First-principles data

WMo₂Se₃Te₃ in Cm, No. 8, 2D form, 1-layer slab; rev-vdW-DF2; conduction-band effective mass: 0.54 mₑ
MgPb₂S₂Se in P3m1, No. 156; DFT-PBEsol; Θ_D (elastic): 247.2 K
LaRu₂Sb₂(101) in I4/mmm, No. 139, 4.1 Å thick film; DFT-r2SCAN; mean NN distance: 2.630 Å; geometric slab thickness excluding atomic radii: 3.630 Å; shortest interatomic contact: 2.507 Å
Zn₂ZrF₈ in C2/m, No. 12; DFT-PBEsol (remark: doubtful); m_h* (harmonic average over directions): 2.374 mₑ